Calculated properties

Within r2SCAN ΔSCF on r2SCAN+rVV10 geometries, a C atom (in C4H10AlO; bonded to 3 H and C; one of 2 alike) of reacted AlMe2(OiPr) (split into C4H10AlO (on Ni and Si) and CH3 (on Si)) on pristine NiSi(010) in the Pnma setting with b as the smallest lattice parameter (areal coverage of 0.44 per square nanometer) (remark: not checked against measurements; the thin slab distorts; the surface is metastable, as it has a lower form; other products may be lower) is found to have a core-level C 1s binding-energy shift (relative to C bonded to 3 H and C in gaseous AlMe2(OiPr), after adding the adsorbate-free surface's work function) of -0.59 eV, an initial-state part of the C 1s shift (relative to C bonded to 3 H and C in gaseous AlMe2(OiPr), after adding the adsorbate-free surface's work function) of 1.29 eV and a final-state (screening) part of the C 1s shift (relative to C bonded to 3 H and C in gaseous AlMe2(OiPr), after adding the adsorbate-free surface's work function) of -1.88 eV.
Within r2SCAN ΔSCF on r2SCAN+rVV10 geometries, a C atom (bonded to 3 H and Si; one of 6 alike) of intact adsorbed SiMe3(NHSiMe3) on p(2×2) asymmetric-dimer reconstruction of clean Si(100) (areal coverage of 0.85 per square nanometer) (remark: not checked against measurements; at best metastable, as a reacted form is lower) is found to have a core-level C 1s binding-energy shift (relative to C bonded to 3 H and Si in gaseous SiMe3(NHSiMe3)) of -0.09 eV, an initial-state part of the C 1s shift (relative to C bonded to 3 H and Si in gaseous SiMe3(NHSiMe3)) of 1.75 eV and a final-state (screening) part of the C 1s shift (relative to C bonded to 3 H and Si in gaseous SiMe3(NHSiMe3)) of -1.84 eV.
Within HSE06 ΔSCF on r2SCAN+rVV10 geometries, a C atom (bonded to 3 H and In; one of 2 alike) of intact adsorbed InMe3 on hydroxylated monoclinic HfO2(-111), with 2.3 terminal OH and 2.3 bridging OH per nm² (coverage 0.76 per nm²) (remark: not checked against measurements) is found to have a core-level C 1s binding-energy shift (relative to C bonded to 3 H and In in gaseous InMe3) of -0.63 eV.
Within r2SCAN ΔSCF on r2SCAN+rVV10 geometries, a C atom (bonded to 3 H and N; one of 6 alike) of intact adsorbed SiH(NMe2)3 on (2×2) phase of fcc-site O on Ir(111) at 1/4 ML coverage (areal coverage of 0.98 per square nanometer) (remark: not checked against measurements; at best metastable, as a reacted form is lower) is found to have a core-level C 1s binding-energy shift (relative to C bonded to 3 H and N in gaseous SiH(NMe2)3, after adding the adsorbate-free surface's work function) of -0.20 eV, an initial-state part of the C 1s shift (relative to C bonded to 3 H and N in gaseous SiH(NMe2)3, after adding the adsorbate-free surface's work function) of 1.61 eV and a final-state (screening) part of the C 1s shift (relative to C bonded to 3 H and N in gaseous SiH(NMe2)3, after adding the adsorbate-free surface's work function) of -1.81 eV.
Within PBEsol ΔSCF on r2SCAN+rVV10 geometries, a C atom (bonded to 3 H and Pt, and to 2 Mo of the surface) of intact adsorbed Pt(MeCp)Me3 on bare Mo(110) (coverage 0.89 per nm²) (remark: not checked against measurements; partly dissociated, with a bond stretched by over 18%) is found to have a core-level C 1s binding-energy shift (relative to C bonded to 3 H and Pt in gaseous Pt(MeCp)Me3, after adding the adsorbate-free surface's work function) of -0.56 eV.
Within PBEsol ΔSCF on r2SCAN+rVV10 geometries, a C atom (bonded to 2 H, C and Al, and to Al of the surface) of intact adsorbed AlEt3 on clean α-Al2O3(0001) slab (areal coverage of 0.73 per square nanometer) (remark: not checked against measurements; at best metastable, as a reacted form is lower) is found to have a core-level C 1s binding-energy shift (relative to C bonded to 2 H, C and Al in gaseous AlEt3) of -0.24 eV.
A C atom (in C4H11O2Si; bonded to 2 H, C and Si) of the adsorbed product of the step O-Si(nPr)(OMe)2* + H2O → O-Si(nPr)(OH)(OMe)* + MeOH (earlier: Si(nPr)(OMe)3 binds at O-H and loses OMe as MeOH) on low-cristobalite SiO2 (101) facet terminated by single silanols at 4.9/nm² (areal coverage of 0.61 per square nanometer) was studied in HSE06 ΔSCF on r2SCAN+rVV10 geometries (remark: not checked against measurements; the product may have lower forms), where its core-level C 1s binding-energy shift (relative to C bonded to 2 H, C and Si in gaseous Si(nPr)(OMe)3) equals 0.23 eV.
Within RPBE ΔSCF on r2SCAN+rVV10 geometries, a C atom (in C4H12N2Si; bonded to 3 H and N; C-N 1.48 Å; one of 2 alike) of reacted SiH2(NMe2)2 (split into C4H12N2Si (on O and Ru) and 2 × H (on Ru)) on Ru(0001) with one hcp-bound O atom per four top-layer Ru atoms (2×2 periodicity) (areal coverage of 0.99 per square nanometer) (remark: not checked against measurements; other products may be lower) is found to have a core-level C 1s binding-energy shift (relative to C bonded to 3 H and N in gaseous SiH2(NMe2)2, after adding the adsorbate-free surface's work function) of -1.01 eV.